First-principles data

Q: What does r2SCAN meta-GGA give for Mg2OsRuO8 (P2) (remark: doubtful)?
A: The mean interatomic distance between ruthenium and its 6 nearest neighbouring atoms is 1.953 Å and the mean interatomic distance between osmium and its 6 nearest neighbouring atoms is 1.900 Å.